Calculated properties

| formula | space group | method | cell parameter a [Å] | lattice parameter c [Å] |
|---|---|---|---|---|
| hexagonal Ru₅Si₃ | P6₃/mcm | DFT-r2SCAN | 6.846 | 5.186 |